Computed values

We ran DFT-r2SCAN on a slab cut parallel to the (001) plane of RhPt3In (~8 Å thick ({110} of the parent tetragonal lattice)) and found that its DOS within ~0.2 eV of EF is 1.031 states/eV per atom.

When a neutral V vacancy in VMo2CrN4 (space group P3m1) (32-atom cell) is calculated with DFT-PBEsol, the avg. 1NN radial relaxation around the defect (+ outward, − inward) is 0.077 angstrom and the greatest distance moved by any host atom is 0.200 angstrom.

When the neutral Zn vacancy in Au10Zn2Bi (space group P-1) (supercell of 26 atoms) is calculated with DFT-PBEsol, the DOS within ~0.4 eV of EF is 0.367 states/eV per atom.

When Co2Ni4Al9 (space group R3) is calculated with MEAM (force field), the volume is 13.9 A^3/atom.

When the (110) surface of RuCo2Al (space group Fm-3m) (8.2-Å-thick slab) is calculated with DFT-PBEsol, the DOS within ~0.2 eV of EF is 0.834 states/eV per atom, the spin polarization P close to the Fermi level is -12.90 % and the maximum site-projected spin moment is 1.458 Bohr magnetons.

We ran r²SCAN+rVV10 on Se at the Cl position in LiBaInCl6 (space group P312) (16.7% Se substitution) and found that its total spin magnetic moment of the cell is 1 Bohr magnetons and its maximum site-projected spin moment is 0.587 Bohr magnetons.

When Te substituting for As (site 5 of 6) in Ga2AlB3As6 (space group P1) (1 in 24) is calculated with DFT-HSE06, the calculated maximum gap around the Fermi energy is 0.919 eV and the calculated E_LUMO − E_HOMO is 0.000 eV.

When CaYPd4Al2 (space group P-6m2) is calculated with DFT-PBEsol, the DOS within ~0.2 eV of EF is 0.516 states/eV per atom, the Voigt–Reuss–Hill shear modulus is 37.56 GPa, the VRH-averaged elastic modulus E is 98.39 GPa, the elastic stiffness constant C11 is 163.3 GPa, the elastic stiffness constant C12 is 84.87 GPa and the elastic stiffness constant C13 is 53.68 GPa.